Relaxed structures from a DFT study of a neutral Ge atom on C's site in H-covered diamond(001)-2×1

They can include metastable forms and reference structures, such as a clean host or a free molecule. Learned potentials proposed many of the starting structures, and made any amorphous part.

A slab (C223GeH32), relaxed in r2SCAN+rVV10 with the first 48 atoms held:
256
Lattice="10.0618 0 0 0 10.0618 0 0 0 25" pbc="T T F"
H 1.184 0 6
H 3.847 0 6
H 6.215 0 6
H 8.878 0 6
H 1.184 2.515 6
H 3.847 2.515 6
H 6.215 2.515 6
H 8.878 2.515 6
H 1.184 5.031 6
H 3.847 5.031 6
H 6.215 5.031 6
H 8.878 5.031 6
H 1.184 7.546 6
H 3.847 7.546 6
H 6.215 7.546 6
H 8.878 7.546 6
C 0.8 0 7.01
C 4.231 0 7.01
C 5.831 0 7.01
C 9.262 0 7.01
C 0.8 2.515 7.01
C 4.231 2.515 7.01
C 5.831 2.515 7.01
C 9.262 2.515 7.01
C 0.8 5.031 7.01
C 4.231 5.031 7.01
C 5.831 5.031 7.01
C 9.262 5.031 7.01
C 0.8 7.546 7.01
C 4.231 7.546 7.01
C 5.831 7.546 7.01
C 9.262 7.546 7.01
C 1.258 1.258 7.785
C 3.773 1.258 7.785
C 6.289 1.258 7.785
C 8.804 1.258 7.785
C 1.258 3.773 7.785
C 3.773 3.773 7.785
C 6.289 3.773 7.785
C 8.804 3.773 7.785
C 1.258 6.289 7.785
C 3.773 6.289 7.785
C 6.289 6.289 7.785
C 8.804 6.289 7.785
C 1.258 8.804 7.785
C 3.773 8.804 7.785
C 6.289 8.804 7.785
C 8.804 8.804 7.785
C 2.515 1.257 8.624
C 7.546 1.257 8.623
C 2.515 3.773 8.624
C 7.546 3.773 8.623
C 2.515 6.289 8.624
C 7.546 6.289 8.623
C 2.515 8.804 8.624
C 7.546 8.804 8.621
C 0 1.257 8.782
C 5.031 1.257 8.782
C 0 3.773 8.782
C 5.031 3.773 8.782
C 0 6.289 8.782
C 5.031 6.289 8.782
C 0.001 8.804 8.781
C 5.03 8.804 8.781
C 2.515 2.515 9.547
C 7.546 2.515 9.545
C 2.515 5.032 9.547
C 7.546 5.032 9.545
C 2.515 7.547 9.548
C 7.546 7.549 9.544
C 2.515 10.061 9.548
C 7.546 10.059 9.544
C 0 2.515 9.633
C 5.031 2.515 9.633
C 0 5.032 9.633
C 5.031 5.032 9.633
C 0 7.548 9.634
C 5.031 7.548 9.634
C 0 10.061 9.634
C 5.031 10.061 9.634
C 1.269 2.515 10.482
C 3.762 2.515 10.482
C 6.302 2.514 10.479
C 8.791 2.514 10.479
C 1.269 5.032 10.482
C 3.762 5.032 10.482
C 6.302 5.032 10.479
C 8.791 5.033 10.479
C 1.27 7.548 10.483
C 3.761 7.548 10.483
C 6.302 7.549 10.479
C 8.791 7.549 10.479
C 1.27 10.061 10.483
C 3.761 10.061 10.483
C 6.302 10.059 10.479
C 8.791 10.059 10.479
C 1.27 1.255 11.371
C 3.761 1.255 11.371
C 6.305 1.252 11.365
C 8.788 1.252 11.365
C 1.27 3.773 11.37
C 3.761 3.773 11.37
C 6.304 3.773 11.367
C 8.789 3.773 11.367
C 1.27 6.291 11.371
C 3.761 6.291 11.371
C 6.305 6.295 11.365
C 8.788 6.295 11.365
C 1.271 8.804 11.376
C 3.76 8.804 11.376
C 6.302 8.804 11.372
C 8.791 8.804 11.372
C 5.04 1.249 12.249
C 10.053 1.249 12.249
C 5.04 6.297 12.249
C 10.053 6.297 12.249
C 2.515 1.257 12.268
C 7.546 1.254 12.262
C 2.515 3.773 12.264
C 5.036 3.773 12.252
C 7.546 3.773 12.264
C 10.057 3.773 12.252
C 2.515 6.29 12.268
C 7.546 6.292 12.262
C 0.001 8.804 12.264
C 2.515 8.804 12.273
C 5.03 8.804 12.264
C 7.546 8.804 12.266
C 2.515 2.516 13.148
C 5.046 2.497 13.134
C 7.546 2.512 13.148
C 10.047 2.497 13.134
C 2.515 5.03 13.148
C 5.046 5.05 13.134
C 7.546 5.034 13.148
C 10.047 5.05 13.134
C -0.001 -0.001 13.158
C 2.515 0.002 13.16
C 5.032 -0.001 13.158
C 7.546 0 13.15
C -0.001 7.547 13.158
C 2.515 7.545 13.16
C 5.032 7.547 13.158
C 7.546 7.547 13.15
C 6.302 0 14.045
C 8.791 0 14.045
C 1.237 2.502 14.016
C 3.794 2.502 14.016
C 6.308 2.511 14.042
C 8.785 2.511 14.042
C 1.237 5.044 14.016
C 3.794 5.044 14.016
C 6.308 5.035 14.042
C 8.785 5.035 14.042
C 6.302 7.547 14.045
C 8.791 7.547 14.045
C 1.272 0 14.056
C 3.759 0 14.056
C 1.272 7.546 14.056
C 3.759 7.546 14.056
C 1.112 3.773 14.824
C 3.919 3.773 14.824
C 6.304 1.257 14.936
C 8.789 1.257 14.936
C 6.328 3.773 14.941
C 8.765 3.773 14.941
C 6.304 6.289 14.936
C 8.789 6.289 14.936
C 1.271 8.804 14.949
C 3.76 8.804 14.949
C 6.302 8.804 14.933
C 8.791 8.804 14.933
C 1.266 1.257 14.952
C 3.765 1.257 14.952
C 1.266 6.29 14.952
C 3.765 6.29 14.952
C 5.036 1.256 15.786
C 10.057 1.256 15.786
C 5.078 3.773 15.775
C 10.015 3.773 15.775
C 5.036 6.291 15.786
C 10.057 6.291 15.786
C 5.035 8.804 15.781
C 10.058 8.804 15.781
C 2.515 1.216 15.934
C 7.546 1.256 15.877
Ge 2.515 3.773 15.946
C 7.546 3.773 15.875
C 2.515 6.33 15.934
C 7.546 6.29 15.877
C 2.515 8.804 15.909
C 7.546 8.804 15.87
C 5.037 2.507 16.648
C 10.056 2.507 16.648
C 5.037 5.039 16.648
C 10.056 5.039 16.648
C 5.04 7.548 16.636
C 10.053 7.548 16.636
C 5.04 10.06 16.636
C 10.053 10.06 16.636
C 7.546 2.515 16.803
C 7.546 5.031 16.803
C 2.515 7.573 16.835
C 7.546 7.551 16.795
C 2.515 10.036 16.835
C 7.546 10.057 16.795
C 2.515 2.334 17.021
C 2.515 5.213 17.021
C 6.216 2.511 17.624
C 8.877 2.511 17.624
C 6.216 5.035 17.624
C 8.877 5.035 17.624
C 1.144 7.554 17.647
C 3.887 7.554 17.647
C 6.221 7.552 17.612
C 8.872 7.552 17.612
C 1.144 10.054 17.647
C 3.887 10.054 17.647
C 6.221 10.056 17.612
C 8.872 10.056 17.612
C 1.139 2.472 17.71
C 3.892 2.472 17.71
C 1.139 5.074 17.71
C 3.892 5.074 17.71
C 5.895 1.243 18.439
C 9.198 1.243 18.439
C 5.872 3.773 18.442
C 9.221 3.773 18.442
C 5.895 6.304 18.439
C 9.198 6.304 18.439
C 0.78 8.804 18.446
C 4.251 8.804 18.446
C 5.874 8.804 18.428
C 9.219 8.804 18.428
C 0.738 1.229 18.49
C 4.293 1.229 18.49
C 0.781 3.773 18.487
C 4.25 3.773 18.487
C 0.738 6.317 18.49
C 4.293 6.317 18.49
H 6.363 1.237 19.428
H 8.73 1.237 19.428
H 6.324 3.773 19.438
H 8.769 3.773 19.438
H 6.363 6.309 19.428
H 8.73 6.309 19.428
H 6.316 8.804 19.429
H 8.777 8.804 19.429
H 1.15 1.206 19.504
H 3.881 1.206 19.504
H 1.177 3.773 19.508
H 3.854 3.773 19.508
H 1.15 6.341 19.504
H 3.881 6.341 19.504
H 1.2 8.804 19.458
H 3.831 8.804 19.458

A slab (C223GeH32), relaxed in r2SCAN+rVV10 with the first 48 atoms held:
256
Lattice="10.0618 0 0 0 10.0618 0 0 0 25" pbc="T T F"
H 1.184 0 6
H 3.847 0 6
H 6.215 0 6
H 8.878 0 6
H 1.184 2.515 6
H 3.847 2.515 6
H 6.215 2.515 6
H 8.878 2.515 6
H 1.184 5.031 6
H 3.847 5.031 6
H 6.215 5.031 6
H 8.878 5.031 6
H 1.184 7.546 6
H 3.847 7.546 6
H 6.215 7.546 6
H 8.878 7.546 6
C 0.8 0 7.01
C 4.231 0 7.01
C 5.831 0 7.01
C 9.262 0 7.01
C 0.8 2.515 7.01
C 4.231 2.515 7.01
C 5.831 2.515 7.01
C 9.262 2.515 7.01
C 0.8 5.031 7.01
C 4.231 5.031 7.01
C 5.831 5.031 7.01
C 9.262 5.031 7.01
C 0.8 7.546 7.01
C 4.231 7.546 7.01
C 5.831 7.546 7.01
C 9.262 7.546 7.01
C 1.258 1.258 7.785
C 3.773 1.258 7.785
C 6.289 1.258 7.785
C 8.804 1.258 7.785
C 1.258 3.773 7.785
C 3.773 3.773 7.785
C 6.289 3.773 7.785
C 8.804 3.773 7.785
C 1.258 6.289 7.785
C 3.773 6.289 7.785
C 6.289 6.289 7.785
C 8.804 6.289 7.785
C 1.258 8.804 7.785
C 3.773 8.804 7.785
C 6.289 8.804 7.785
C 8.804 8.804 7.785
C 2.516 1.257 8.624
C 7.546 1.257 8.624
C 2.515 3.773 8.624
C 7.546 3.773 8.624
C 2.516 6.289 8.624
C 7.546 6.289 8.624
C 2.516 8.804 8.623
C 7.546 8.804 8.623
C 0 1.257 8.78
C 5.031 1.257 8.782
C 0 3.773 8.781
C 5.031 3.773 8.783
C 0 6.29 8.78
C 5.031 6.289 8.782
C 0 8.804 8.778
C 5.031 8.804 8.782
C 2.515 2.515 9.547
C 7.547 2.515 9.547
C 2.515 5.032 9.547
C 7.547 5.032 9.547
C 2.515 7.548 9.547
C 7.546 7.548 9.547
C 2.515 10.061 9.547
C 7.546 10.061 9.547
C 0 2.514 9.631
C 5.031 2.515 9.634
C 0 5.032 9.631
C 5.031 5.032 9.634
C 0 7.55 9.63
C 5.031 7.547 9.634
C 0 10.059 9.63
C 5.031 10.061 9.634
C 1.267 2.514 10.48
C 3.761 2.515 10.482
C 6.301 2.515 10.482
C 8.795 2.514 10.48
C 1.267 5.033 10.48
C 3.761 5.032 10.482
C 6.301 5.032 10.482
C 8.795 5.033 10.48
C 1.267 7.55 10.478
C 3.762 7.548 10.483
C 6.3 7.548 10.483
C 8.795 7.55 10.478
C 1.267 10.059 10.478
C 3.762 10.061 10.483
C 6.3 10.061 10.483
C 8.795 10.059 10.478
C 1.266 1.25 11.365
C 3.759 1.255 11.371
C 6.303 1.255 11.371
C 8.796 1.25 11.365
C 1.268 3.773 11.368
C 3.759 3.773 11.371
C 6.303 3.773 11.371
C 8.794 3.773 11.368
C 1.266 6.296 11.365
C 3.759 6.291 11.371
C 6.303 6.291 11.371
C 8.796 6.296 11.365
C 1.27 8.804 11.373
C 3.761 8.804 11.376
C 6.301 8.804 11.376
C 8.792 8.804 11.373
C 2.504 1.248 12.254
C 7.557 1.248 12.254
C 0 1.253 12.258
C 5.031 1.257 12.263
C 0 3.773 12.261
C 2.509 3.773 12.257
C 5.031 3.773 12.26
C 7.553 3.773 12.257
C 0 6.293 12.258
C 2.504 6.299 12.254
C 5.031 6.29 12.263
C 7.557 6.299 12.254
C 0 8.804 12.263
C 2.515 8.804 12.268
C 5.031 8.804 12.267
C 7.547 8.804 12.268
C 2.497 2.494 13.126
C 7.565 2.494 13.126
C 2.497 5.053 13.126
C 7.565 5.053 13.126
C 5.031 0.001 13.165
C 0 2.511 13.156
C 5.031 2.516 13.154
C 0 5.035 13.156
C 5.031 5.03 13.154
C 0 7.548 13.16
C 2.513 7.549 13.153
C 5.031 7.546 13.165
C 7.549 7.549 13.153
C 0 10.06 13.16
C 2.513 10.06 13.153
C 7.549 10.06 13.153
C 1.265 2.509 14.044
C 3.719 2.499 14.017
C 6.343 2.499 14.017
C 8.797 2.509 14.044
C 1.265 5.037 14.044
C 3.719 5.047 14.017
C 6.343 5.047 14.017
C 8.797 5.037 14.044
C 1.272 7.548 14.049
C 8.79 7.548 14.049
C 1.272 10.06 14.049
C 8.79 10.06 14.049
C 3.757 7.548 14.053
C 6.305 7.548 14.053
C 3.757 10.061 14.053
C 6.305 10.061 14.053
C 3.57 3.773 14.822
C 6.492 3.773 14.822
C 1.27 1.255 14.941
C 8.792 1.255 14.941
C 1.245 3.773 14.943
C 8.817 3.773 14.943
C 1.27 6.292 14.941
C 8.792 6.292 14.941
C 1.272 8.804 14.942
C 3.759 8.804 14.947
C 6.303 8.804 14.947
C 8.79 8.804 14.942
C 3.753 1.252 14.95
C 6.309 1.252 14.95
C 3.753 6.294 14.95
C 6.309 6.294 14.95
C 5.031 1.204 15.812
C 0 1.255 15.779
C 0 3.773 15.775
Ge 5.031 3.773 15.792
C 0 6.291 15.779
C 5.031 6.343 15.812
C 0 8.804 15.78
C 5.031 8.804 15.796
C 2.513 1.253 15.896
C 7.548 1.253 15.896
C 2.467 3.773 15.881
C 7.595 3.773 15.881
C 2.513 6.294 15.896
C 7.548 6.293 15.896
C 2.516 8.804 15.894
C 7.546 8.804 15.894
C 0 2.514 16.629
C 0 5.033 16.629
C 0 7.548 16.632
C 5.031 7.575 16.649
C 5.031 10.033 16.649
C 0 10.061 16.632
C 5.031 2.328 16.783
C 2.509 2.504 16.83
C 7.553 2.504 16.83
C 2.509 5.043 16.83
C 7.553 5.043 16.83
C 5.031 5.218 16.783
C 2.514 7.55 16.825
C 7.548 7.55 16.825
C 2.514 10.058 16.825
C 7.548 10.058 16.825
C 1.164 2.513 17.624
C 8.898 2.513 17.624
C 1.164 5.034 17.624
C 8.898 5.034 17.624
C 1.167 7.548 17.627
C 8.895 7.548 17.626
C 3.861 7.558 17.65
C 6.201 7.558 17.65
C 1.167 10.06 17.627
C 3.861 10.05 17.65
C 6.201 10.05 17.65
C 8.895 10.06 17.627
C 3.848 2.467 17.712
C 6.214 2.467 17.712
C 3.848 5.079 17.712
C 6.214 5.079 17.712
C 0.81 1.257 18.436
C 9.252 1.257 18.436
C 0.811 3.773 18.433
C 9.251 3.773 18.433
C 0.809 6.29 18.436
C 9.252 6.29 18.436
C 0.81 8.804 18.438
C 9.251 8.804 18.437
C 4.201 1.21 18.528
C 5.86 1.21 18.528
C 4.221 3.773 18.483
C 5.84 3.773 18.483
C 4.201 6.337 18.528
C 5.86 6.337 18.528
C 4.214 8.804 18.453
C 5.848 8.804 18.453
H 1.242 1.259 19.442
H 8.82 1.259 19.442
H 1.243 3.773 19.439
H 8.819 3.773 19.439
H 1.242 6.288 19.442
H 8.82 6.288 19.442
H 1.242 8.804 19.444
H 8.82 8.804 19.444
H 3.774 1.139 19.535
H 6.288 1.139 19.535
H 3.807 3.773 19.495
H 6.255 3.773 19.495
H 3.774 6.407 19.535
H 6.288 6.407 19.535
H 3.787 8.804 19.46
H 6.274 8.804 19.46

A slab (C223GeH32), relaxed in r2SCAN+rVV10 with the first 48 atoms held:
256
Lattice="10.0618 0 0 0 10.0618 0 0 0 25" pbc="T T F"
H 1.184 0 6
H 3.847 0 6
H 6.215 0 6
H 8.878 0 6
H 1.184 2.515 6
H 3.847 2.515 6
H 6.215 2.515 6
H 8.878 2.515 6
H 1.184 5.031 6
H 3.847 5.031 6
H 6.215 5.031 6
H 8.878 5.031 6
H 1.184 7.546 6
H 3.847 7.546 6
H 6.215 7.546 6
H 8.878 7.546 6
C 0.8 0 7.01
C 4.231 0 7.01
C 5.831 0 7.01
C 9.262 0 7.01
C 0.8 2.515 7.01
C 4.231 2.515 7.01
C 5.831 2.515 7.01
C 9.262 2.515 7.01
C 0.8 5.031 7.01
C 4.231 5.031 7.01
C 5.831 5.031 7.01
C 9.262 5.031 7.01
C 0.8 7.546 7.01
C 4.231 7.546 7.01
C 5.831 7.546 7.01
C 9.262 7.546 7.01
C 1.258 1.258 7.785
C 3.773 1.258 7.785
C 6.289 1.258 7.785
C 8.804 1.258 7.785
C 1.258 3.773 7.785
C 3.773 3.773 7.785
C 6.289 3.773 7.785
C 8.804 3.773 7.785
C 1.258 6.289 7.785
C 3.773 6.289 7.785
C 6.289 6.289 7.785
C 8.804 6.289 7.785
C 1.258 8.804 7.785
C 3.773 8.804 7.785
C 6.289 8.804 7.785
C 8.804 8.804 7.785
C 2.515 1.257 8.624
C 7.548 1.256 8.623
C 2.515 3.774 8.624
C 7.548 3.775 8.623
C 2.516 6.29 8.625
C 7.548 6.291 8.622
C 2.516 8.803 8.625
C 7.548 8.802 8.622
C 5.031 1.257 8.783
C 10.059 1.256 8.781
C 5.031 3.774 8.783
C 10.059 3.775 8.781
C 5.03 6.29 8.783
C 10.058 6.291 8.78
C 5.03 8.803 8.783
C 10.058 8.802 8.78
C 2.514 2.515 9.546
C 7.549 2.515 9.545
C 2.514 5.034 9.547
C 7.55 5.038 9.542
C 7.547 7.546 9.549
C 2.514 10.059 9.547
C 7.55 10.055 9.542
C 5.033 2.515 9.634
C 10.058 2.515 9.631
C 5.033 5.034 9.634
C 10.057 5.038 9.628
C 2.515 7.546 9.552
C 5.031 7.546 9.638
C 10.06 7.546 9.636
C 5.033 10.059 9.634
C 10.057 10.055 9.628
C 1.262 2.515 10.475
C 3.762 2.515 10.482
C 6.308 2.515 10.475
C 8.793 2.515 10.485
C 1.258 5.041 10.472
C 3.762 5.033 10.485
C 6.312 5.04 10.473
C 8.793 5.035 10.483
C 1.267 7.546 10.487
C 3.762 7.546 10.49
C 6.301 7.546 10.487
C 8.793 7.546 10.487
C 1.258 10.052 10.472
C 3.762 10.06 10.485
C 6.312 10.052 10.473
C 8.793 10.057 10.483
C 1.252 1.236 11.349
C 1.252 3.795 11.349
C 6.321 1.237 11.351
C 3.76 1.258 11.37
C 8.792 1.253 11.374
C 3.76 3.773 11.37
C 6.321 3.794 11.351
C 8.792 3.778 11.374
C 1.267 6.291 11.377
C 3.76 6.288 11.382
C 6.304 6.291 11.377
C 8.791 6.29 11.379
C 1.267 8.802 11.377
C 3.76 8.805 11.382
C 6.304 8.802 11.377
C 8.791 8.802 11.379
C 2.476 1.241 12.235
C 5.071 1.242 12.231
C 2.476 3.79 12.235
C 5.071 3.789 12.231
C 7.555 1.252 12.268
C 10.054 1.252 12.264
C 7.555 3.779 12.268
C 10.054 3.779 12.264
C -0.001 6.291 12.27
C 2.513 6.29 12.276
C 5.033 6.29 12.271
C 7.548 6.29 12.274
C -0.001 8.802 12.27
C 2.513 8.803 12.276
C 5.033 8.803 12.271
C 7.548 8.802 12.274
C 2.335 2.515 13.028
C 5.21 2.515 13.041
C 7.576 2.515 13.161
C 10.033 2.515 13.17
C 2.508 5.037 13.165
C 5.038 5.036 13.171
C 7.549 5.034 13.161
C 10.059 5.034 13.168
C 0 7.546 13.169
C 2.515 7.546 13.166
C 5.033 7.546 13.171
C 7.548 7.546 13.162
C 2.508 10.056 13.165
C 5.038 10.057 13.171
C 7.549 10.059 13.161
C 10.059 10.059 13.168
C 1.222 2.515 14.042
C 6.353 2.515 14.041
Ge 3.76 2.515 14.065
C 8.792 2.515 14.054
C 1.269 5.036 14.062
C 6.307 5.035 14.059
C 8.79 5.033 14.058
C 3.757 5.082 14.082
C 1.271 7.546 14.062
C 3.76 7.546 14.068
C 6.305 7.546 14.06
C 8.79 7.546 14.059
C 3.757 10.011 14.082
C 1.268 10.057 14.062
C 6.307 10.057 14.059
C 8.79 10.059 14.058
C 1.267 1.249 14.955
C 6.307 1.25 14.951
C 8.791 1.255 14.951
C 1.267 3.782 14.955
C 6.307 3.781 14.951
C 8.791 3.775 14.951
C 1.27 6.292 14.957
C 3.761 6.318 14.958
C 6.306 6.292 14.954
C 8.791 6.29 14.952
C 1.27 8.801 14.957
C 3.761 8.774 14.958
C 6.306 8.801 14.954
C 8.791 8.803 14.952
C 3.751 1.076 15.092
C 3.751 3.955 15.092
C 5.049 1.219 15.837
C -0.001 1.254 15.794
C -0.001 3.777 15.794
C 5.049 3.812 15.837
C 5.039 6.297 15.804
C 10.06 6.29 15.795
C 5.039 8.796 15.804
C 10.06 8.802 15.795
C 7.547 1.255 15.899
C 7.547 3.776 15.899
C 2.511 6.298 15.916
C 7.548 6.29 15.899
C 2.511 8.795 15.916
C 7.548 8.803 15.899
C 2.502 1.214 15.952
C 2.502 3.816 15.953
C 0.001 2.515 16.645
C 10.058 7.546 16.649
C 5.034 2.515 16.661
C 10.06 5.035 16.65
C 5.058 5.051 16.683
C 5.038 7.546 16.659
C 5.058 10.042 16.683
C 10.06 10.058 16.65
C 7.547 2.515 16.825
C 7.55 5.034 16.831
C 2.51 7.546 16.844
C 7.547 7.546 16.827
C 7.55 10.058 16.831
C 2.518 2.515 16.852
C 2.496 5.051 16.873
C 2.496 10.041 16.873
C 1.164 2.515 17.648
C 6.206 2.515 17.647
C 8.891 2.515 17.633
C 8.89 5.033 17.636
C 6.207 7.546 17.649
C 8.885 7.546 17.635
C 8.89 10.06 17.636
C 3.869 2.515 17.657
C 1.155 5.043 17.663
C 3.87 5.04 17.666
C 6.216 5.044 17.666
C 1.157 7.546 17.651
C 3.868 7.546 17.654
C 1.155 10.049 17.663
C 6.216 10.049 17.666
C 3.87 10.053 17.666
C 9.241 1.258 18.447
C 9.241 3.773 18.447
C 0.8 1.256 18.459
C 4.229 1.255 18.468
C 5.855 1.256 18.463
C 0.8 3.775 18.459
C 4.229 3.776 18.468
C 5.855 3.775 18.463
C 0.789 6.294 18.466
C 4.229 6.295 18.473
C 5.859 6.298 18.473
C 9.234 6.291 18.45
C 0.789 8.799 18.466
C 4.229 8.798 18.473
C 5.859 8.795 18.473
C 9.234 8.802 18.45
H 8.803 1.26 19.45
H 1.223 1.261 19.469
H 3.805 1.26 19.477
H 6.284 1.266 19.47
H 1.222 3.77 19.469
H 3.805 3.771 19.477
H 6.284 3.765 19.47
H 8.803 3.771 19.45
H 1.213 6.299 19.476
H 3.801 6.303 19.48
H 6.286 6.315 19.481
H 8.791 6.291 19.451
H 1.213 8.794 19.476
H 3.8 8.79 19.48
H 6.286 8.778 19.481
H 8.791 8.802 19.451

A slab (C223GeH32), relaxed in r2SCAN+rVV10 with the first 48 atoms held:
256
Lattice="10.0618 0 0 0 10.0618 0 0 0 25" pbc="T T F"
H 1.184 0 6
H 3.847 0 6
H 6.215 0 6
H 8.878 0 6
H 1.184 2.515 6
H 3.847 2.515 6
H 6.215 2.515 6
H 8.878 2.515 6
H 1.184 5.031 6
H 3.847 5.031 6
H 6.215 5.031 6
H 8.878 5.031 6
H 1.184 7.546 6
H 3.847 7.546 6
H 6.215 7.546 6
H 8.878 7.546 6
C 0.8 0 7.01
C 4.231 0 7.01
C 5.831 0 7.01
C 9.262 0 7.01
C 0.8 2.515 7.01
C 4.231 2.515 7.01
C 5.831 2.515 7.01
C 9.262 2.515 7.01
C 0.8 5.031 7.01
C 4.231 5.031 7.01
C 5.831 5.031 7.01
C 9.262 5.031 7.01
C 0.8 7.546 7.01
C 4.231 7.546 7.01
C 5.831 7.546 7.01
C 9.262 7.546 7.01
C 1.258 1.258 7.785
C 3.773 1.258 7.785
C 6.289 1.258 7.785
C 8.804 1.258 7.785
C 1.258 3.773 7.785
C 3.773 3.773 7.785
C 6.289 3.773 7.785
C 8.804 3.773 7.785
C 1.258 6.289 7.785
C 3.773 6.289 7.785
C 6.289 6.289 7.785
C 8.804 6.289 7.785
C 1.258 8.804 7.785
C 3.773 8.804 7.785
C 6.289 8.804 7.785
C 8.804 8.804 7.785
C 2.501 1.243 8.607
C 7.548 1.257 8.63
C 2.517 3.773 8.622
C 7.547 3.773 8.632
C 2.501 6.304 8.607
C 7.548 6.289 8.63
C 2.513 8.804 8.628
C 7.548 8.804 8.629
C 5.057 1.243 8.768
C -0.001 1.257 8.788
C 0.001 3.773 8.79
C 5.032 3.773 8.783
C -0.001 6.289 8.788
C 5.057 6.303 8.768
C -0.001 8.804 8.787
C 5.037 8.804 8.785
C 2.503 2.476 9.521
C 2.503 5.071 9.521
C -0.001 -0.001 9.643
C 7.549 -0.001 9.557
C 5.049 2.48 9.611
C 7.549 2.514 9.56
C 10.06 2.514 9.645
C 7.549 5.032 9.56
C 10.06 5.033 9.645
C 5.049 5.066 9.611
C -0.001 7.547 9.643
C 7.549 7.547 9.557
C 2.513 7.555 9.554
C 5.039 7.554 9.641
C 2.513 10.053 9.554
C 5.039 10.054 9.641
C 3.755 2.336 10.368
C 3.755 5.21 10.368
C 8.794 -0.001 10.496
C 1.263 2.508 10.499
C 6.307 2.51 10.502
C 8.794 2.515 10.499
C 1.263 5.039 10.499
C 6.307 5.037 10.502
C 8.794 5.032 10.499
C 1.267 7.549 10.495
C 6.305 7.55 10.497
C 8.794 7.547 10.496
C 3.765 7.576 10.499
C 3.765 10.032 10.499
C 1.267 10.059 10.495
C 6.305 10.059 10.497
C 3.76 1.207 11.374
C 1.266 1.253 11.391
C 6.307 1.253 11.392
C 8.793 1.255 11.391
C 1.22 3.773 11.412
Ge 3.765 3.773 11.396
C 6.355 3.773 11.413
C 8.794 3.773 11.397
C 1.266 6.293 11.391
C 3.76 6.339 11.374
C 6.307 6.293 11.392
C 8.793 6.291 11.391
C 1.269 8.804 11.39
C 3.763 8.804 11.388
C 6.306 8.804 11.391
C 8.793 8.804 11.39
C 2.508 1.252 12.287
C 5.04 1.253 12.283
C 7.551 1.255 12.29
C 10.059 1.255 12.285
C 7.579 3.773 12.291
C 10.034 3.773 12.284
C 2.508 6.295 12.287
C 5.04 6.294 12.283
C 7.551 6.292 12.29
C 10.059 6.292 12.285
C 0 8.804 12.283
C 2.515 8.804 12.287
C 5.035 8.804 12.283
C 7.549 8.804 12.288
C 2.334 3.773 12.425
C 5.214 3.773 12.416
C 2.476 2.499 13.218
C 5.074 2.5 13.224
C 7.557 2.509 13.183
C 10.054 2.509 13.19
C 2.476 5.048 13.218
C 5.074 5.047 13.224
C 7.557 5.037 13.183
C 10.054 5.037 13.19
C -0.001 7.548 13.183
C 2.513 7.548 13.176
C 5.035 7.548 13.182
C 7.55 7.548 13.177
C -0.001 10.06 13.183
C 2.513 10.06 13.176
C 5.035 10.061 13.182
C 7.55 10.06 13.177
C 3.76 0 14.07
C 1.253 2.493 14.104
C 3.759 2.515 14.083
C 6.325 2.494 14.103
C 8.791 2.51 14.079
C 3.759 5.031 14.083
C 8.792 5.036 14.079
C 1.253 5.053 14.104
C 6.325 5.052 14.103
C 1.269 7.549 14.075
C 3.76 7.546 14.07
C 6.308 7.549 14.075
C 8.791 7.548 14.074
C 1.269 10.059 14.075
C 6.308 10.06 14.075
C 8.791 10.06 14.074
C 1.26 1.247 14.981
C 6.317 1.248 14.981
C 3.76 1.256 14.967
C 8.791 1.253 14.971
C 1.265 3.773 14.978
C 3.76 3.773 14.971
C 6.313 3.773 14.978
C 8.791 3.773 14.969
C 1.26 6.299 14.981
C 3.76 6.291 14.967
C 6.317 6.299 14.981
C 8.791 6.294 14.971
C 1.27 8.804 14.965
C 3.76 8.804 14.962
C 6.306 8.804 14.965
C 8.791 8.804 14.966
C 10.057 1.25 15.816
C 5.034 1.255 15.807
C 5.034 3.773 15.808
C 10.059 3.773 15.813
C 5.034 6.292 15.807
C 10.057 6.297 15.816
C 5.032 8.804 15.803
C 10.061 8.804 15.808
C 2.514 1.254 15.916
C 7.552 1.25 15.923
C 2.514 3.773 15.917
C 7.551 3.773 15.921
C 2.514 6.292 15.916
C 7.552 6.296 15.923
C 2.516 8.804 15.911
C 7.549 8.804 15.916
C 5.033 2.514 16.658
C 10.06 2.513 16.663
C 5.033 5.032 16.658
C 10.06 5.033 16.663
C 5.032 7.548 16.657
C 10.059 7.55 16.665
C 5.032 10.06 16.657
C 10.059 10.058 16.665
C 2.515 2.514 16.842
C 7.549 2.513 16.847
C 2.515 5.032 16.842
C 7.549 5.033 16.847
C 2.516 7.548 16.841
C 7.55 7.55 16.848
C 2.516 10.06 16.841
C 7.55 10.059 16.848
C 3.863 2.515 17.649
C 3.863 5.032 17.649
C 3.863 7.548 17.649
C 3.863 10.06 17.649
C 1.169 2.514 17.652
C 6.2 2.515 17.651
C 8.894 2.514 17.657
C 1.169 5.032 17.652
C 6.2 5.032 17.651
C 8.894 5.032 17.657
C 1.169 7.548 17.652
C 6.2 7.548 17.651
C 8.895 7.55 17.659
C 1.169 10.06 17.652
C 6.2 10.06 17.651
C 8.895 10.058 17.659
C 0.814 1.257 18.463
C 4.219 1.257 18.459
C 5.842 1.257 18.461
C 9.252 1.256 18.466
C 0.813 3.773 18.462
C 4.22 3.773 18.459
C 5.843 3.773 18.461
C 9.252 3.773 18.465
C 0.814 6.29 18.463
C 4.22 6.29 18.459
C 5.842 6.29 18.461
C 9.252 6.29 18.466
C 0.816 8.804 18.465
C 4.219 8.804 18.46
C 5.842 8.804 18.462
C 9.254 8.804 18.471
H 1.246 1.257 19.469
H 3.789 1.256 19.466
H 6.272 1.256 19.468
H 8.825 1.257 19.474
H 1.245 3.773 19.468
H 3.789 3.773 19.466
H 6.272 3.773 19.468
H 8.825 3.773 19.473
H 1.246 6.29 19.469
H 3.789 6.29 19.465
H 6.271 6.29 19.468
H 8.825 6.29 19.474
H 1.249 8.804 19.47
H 3.788 8.804 19.467
H 6.272 8.804 19.469
H 8.827 8.804 19.479
